Simulation summary

With HSE06, we obtain for a complex of a native carbon interstitial and phosphorus substituting for silicon in 4H-silicon carbide (energetically preferred configuration in each charge state) (remark: the spin is unsure; it may have changed its form; not checked against measurements) a thermodynamic transition level ε(+1/0) relative to the valence band maximum under -2% biaxial strain in the (001) plane of 1.784 eV.